DFT results

compound	space group	case	method	remark	result
beta-Si3N4	P63/m	Ga on Si's site, neutral, 1 unpaired electron, 1e20 defects/cm³	r2SCAN + T-matrix and Boltzmann transport	this method missed its lab check; leaves out scattering by the defect's spin or reorientation; this method makes the pure crystal's conductivity far too high; sensitive to a small gap between the defect's levels	average defect scattering rate of 2 THz phonons from the force-constant difference alone 0.70 ns⁻¹; average defect scattering rate of 3 THz phonons from the force-constant difference alone 8.9 ns⁻¹; average defect scattering rate of 4 THz phonons from the force-constant difference alone 12 ns⁻¹; average defect scattering rate of 6 THz phonons from the force-constant difference alone 85 ns⁻¹; average defect scattering rate of 8 THz phonons from the force-constant difference alone 140 ns⁻¹; average defect scattering rate of 12 THz phonons from the force-constant difference alone 120 ns⁻¹
ZnInGaO4	R3m	Na on Zn's site, ordered model, charge -1, no free-carrier scattering, 1e20 defects/cm³	HSE06 (partly with r2SCAN force constants) + T-matrix and Boltzmann transport	the same calculation in r2SCAN missed its lab check on dopants that give free carriers; the defect's scattering is probably a little low; the change in the bonds probably reaches beyond the atoms calculated; the real, disordered material conducts heat much less well	average defect scattering rate of 0.5 THz phonons from the force-constant difference alone 0.013 ns⁻¹; average defect scattering rate of 1 THz phonons from the force-constant difference alone 0.22 ns⁻¹; average defect scattering rate of 1.5 THz phonons from the force-constant difference alone 1.9 ns⁻¹
baddeleyite-type hafnia	-	P interstitial (P_i), q = +3, defect density 1×10²⁰ cm⁻³, without phonon-carrier scattering	PBEsol (partly with r2SCAN force constants) + T-matrix and Boltzmann transport	the same calculation in r2SCAN missed its lab check on dopants that give free carriers; the defect's scattering is probably a little low; the host's anharmonic force constants fit less well than usual	average defect scattering rate of 1.5 THz phonons from the force-constant difference alone 7.3 ns⁻¹; average defect scattering rate of 2 THz phonons from the force-constant difference alone 26 ns⁻¹; average defect scattering rate of 3 THz phonons from the force-constant difference alone 110 ns⁻¹; average defect scattering rate of 4 THz phonons from the force-constant difference alone 140 ns⁻¹; average defect scattering rate of 6 THz phonons from the force-constant difference alone 160 ns⁻¹; average defect scattering rate of 8 THz phonons from the force-constant difference alone 190 ns⁻¹
wurtzite ZnO	P63mc	Cr on Zn's site, charge +2, 2 unpaired electrons, no free-carrier scattering, 1e20 defects/cm³	PBEsol (partly with r2SCAN force constants) + T-matrix and Boltzmann transport	the same calculation in r2SCAN missed its lab check on dopants that give free carriers; the defect's scattering is probably a little low; leaves out scattering by the defect's spin or reorientation	average defect scattering rate of 1.5 THz phonons from the force-constant difference alone 1.3 ns⁻¹; average defect scattering rate of 2 THz phonons from the force-constant difference alone 4.8 ns⁻¹; average defect scattering rate of 3 THz phonons from the force-constant difference alone 48 ns⁻¹; average defect scattering rate of 4 THz phonons from the force-constant difference alone 52 ns⁻¹
β-gallium(III) oxide	-	substitutional Br on the O site (Br_O), threefold-coordinated O site with two octahedral Ga neighbors, +1 charge state, free-carrier scattering neglected, defect concentration 1 × 10²⁰ cm⁻³	r2SCAN + T-matrix and Boltzmann transport	this method missed its lab check on dopants that give free carriers; the defect's scattering is probably a little low; the longest shear waves are probably too slow	average defect scattering rate of 1 THz phonons from the force-constant difference alone 0.31 ns⁻¹
hexagonal gallium(III) nitride	-	substitutional Si on the N site (Si_N), charge 0, 1 unpaired e⁻, defect conc. 1E20/cm³	r2SCAN + T-matrix and Boltzmann transport	this method missed its lab check; leaves out scattering by the defect's spin or reorientation; the change in the bonds probably reaches beyond the atoms calculated	average defect scattering rate of 1 THz phonons from the force-constant difference alone 0.84 ns⁻¹; average defect scattering rate of 1.5 THz phonons from the force-constant difference alone 5.2 ns⁻¹; average defect scattering rate of 2 THz phonons from the force-constant difference alone 22 ns⁻¹; average defect scattering rate of 3 THz phonons from the force-constant difference alone 130 ns⁻¹; average defect scattering rate of 4 THz phonons from the force-constant difference alone 160 ns⁻¹; average defect scattering rate of 6 THz phonons from the force-constant difference alone 80 ns⁻¹
zincblende aluminum antimonide	-	substitutional S on the Sb site (S_Sb), q = +1, defect density 1×10²⁰ cm⁻³, without phonon-carrier scattering	PBEsol (partly with r2SCAN force constants) + T-matrix and Boltzmann transport	the same calculation in r2SCAN missed its lab check on dopants that give free carriers; the defect's scattering is probably a little low	average defect scattering rate of 0.5 THz phonons from the force-constant difference alone 0.0033 ns⁻¹; average defect scattering rate of 1 THz phonons from the force-constant difference alone 0.15 ns⁻¹; average defect scattering rate of 1.5 THz phonons from the force-constant difference alone 5.3 ns⁻¹; average defect scattering rate of 2 THz phonons from the force-constant difference alone 45 ns⁻¹; average defect scattering rate of 3 THz phonons from the force-constant difference alone 57 ns⁻¹
zincblende gallium(III) arsenide	F-43m	Cl interstitial (Cl_i), q = +1, defect density 1×10²⁰ cm⁻³, without phonon-carrier scattering	HSE06 (partly with r2SCAN force constants) + T-matrix and Boltzmann transport	the same calculation in r2SCAN missed its lab check on dopants that give free carriers; the defect's scattering is probably a little low; from a small supercell, whose images affect the defect strongly; rough, as an atom is too loosely held to be harmonic	average defect scattering rate of 0.5 THz phonons from the force-constant difference alone 0.022 ns⁻¹; average defect scattering rate of 1 THz phonons from the force-constant difference alone 0.59 ns⁻¹; average defect scattering rate of 1.5 THz phonons from the force-constant difference alone 20 ns⁻¹; average defect scattering rate of 2 THz phonons from the force-constant difference alone 65 ns⁻¹; average defect scattering rate of 3 THz phonons from the force-constant difference alone 51 ns⁻¹; average defect scattering rate of 4 THz phonons from the force-constant difference alone 13 ns⁻¹
zincblende GeSi	-	C interstitial (C_i), ordered model, q = +1, S = 1/2, without phonon-carrier scattering, n_def = 1×10²⁰ cm⁻³	PBEsol (partly with r2SCAN force constants) + T-matrix and Boltzmann transport	the same calculation in r2SCAN missed its lab check on dopants that give free carriers; leaves out scattering by the defect's spin or reorientation; from a small supercell, whose images affect the defect strongly; the real, disordered material conducts heat much less well	average defect scattering rate of 0.5 THz phonons from the force-constant difference alone 0.058 ns⁻¹; average defect scattering rate of 1 THz phonons from the force-constant difference alone 1.3 ns⁻¹; average defect scattering rate of 1.5 THz phonons from the force-constant difference alone 28 ns⁻¹; average defect scattering rate of 2 THz phonons from the force-constant difference alone 89 ns⁻¹; average defect scattering rate of 3 THz phonons from the force-constant difference alone 66 ns⁻¹; average defect scattering rate of 4 THz phonons from the force-constant difference alone 60 ns⁻¹